DFT results

When monoclinic Mg4CuGaO6 (P2/m) (4 GPa) is calculated with DFT-PBEsol (remark: doubtful), the m_h* (harmonic average over directions) is 3.016 m₀.

We ran DFT-PBE on orthorhombic YScInN3 (Cmcm) and found that its m_h* (harmonic average over directions) is 0.400 m₀ and its energy relative to the ordered I4mm structure is -2.667 meV per atom.

When orthorhombic GaAlPSb (I2_12_12_1) (sheared by +1.8% between the [100] and [001] axes) is calculated with DFT-PBEsol, the m_h* (harmonic average over directions) is 0.143 m₀.

We ran DFT-r2SCAN on rhombohedral Ga5ScN6 (R3) and found that its m_h* (harmonic average over directions) is 0.555 m₀, its shear modulus (VRH average) is 89.63 GPa, its Hill Young's modulus E_H is 231.3 GPa, its C11 is 316.0 GPa and its C12 is 139.2 GPa.

We ran DFT (LDA) on tetragonal Li2CdSiSe4 (I-4) (+1.2% biaxial strain parallel to (001)) and found that its m_h* (harmonic average over directions) is 0.821 m₀.

We ran r2SCAN+D3(BJ) on trigonal Mo2S3Te (P3m1) (-3% biaxial strain parallel to (0001)) and found that its m_h* (harmonic average over directions) is 1.514 m₀, its E(ε) − E(0) is 29.61 meV per atom and its average in-plane normal stress (+ tensile, − compressive) is -8.422 GPa.

We ran GFN1-xTB (tight binding) on monoclinic W2Mo2S7Se (Pm) (uniaxial strain ε = -3% along [010]) and found that its m_h* (harmonic average over directions) is 0.975 m₀, its E(ε) − E(0) is 9.052 meV per atom and its uniaxial stress σ (positive in tension) is -5.711 GPa.

We ran AM05 on monoclinic SnSi5Ge6 (C2) (uniaxial strain ε = +3% along [010]) and found that its m_h* (harmonic average over directions) is 0.104 m₀, its E(ε) − E(0) is 6.300 meV per atom and its uniaxial stress σ (positive in tension) is 3.059 GPa.

When tetragonal PbSi4C5 (I-4) is calculated with DFT-PBE, the m_h* (harmonic average over directions) is 0.506 m₀.

When cubic SrPbTi2O6 (Fm-3m) (uniaxial strain ε = +1.5% along [111]) is calculated with DFT-PBE (remark: doubtful), the m_h* (harmonic average over directions) is 1.429 m₀.

We ran DFT-PBEsol on tetragonal Ba2ScTaO6 (P4/mmm) (-3.6% biaxial strain parallel to (001)) (remark: doubtful) and found that its m_h* (harmonic average over directions) is 1.573 m₀.

When alpha-quartz silicon(IV) oxide (P3_221) (uniaxial strain ε = +1% along [0001]) is calculated with DFT-PBE (remark: doubtful), the m_h* (harmonic average over directions) is 3.970 m₀.

When trigonal GeInSb3S7 (P3m1) is calculated with optB86b-vdW, the m_h* (harmonic average over directions) is 0.805 m₀.

We ran DFT-PBE on orthorhombic lanthanum indium oxide and found that its m_h* (harmonic average over directions) is 1.121 m₀.

When W3MoO12 (Amm2) (+2.4% uniaxial strain along [010], other dimensions held) is calculated with DFT-PBE (remark: doubtful), the m_h* (harmonic average over directions) is 1.714 m₀.

We ran DFT-PBE on orthorhombic Pb2SnTiO6 (Pmm2) and found that its m_h* (harmonic average over directions) is 0.621 m₀.